First-principles data

Ca3Pb10Sr3 [C2, no. 5], on the lattice of Sr3Ca3Sn10 | DFT (r2SCAN) | mean nearest-neighbour distance: 3.238 Å | mean first-shell distance at the Pb site: 3.401 Å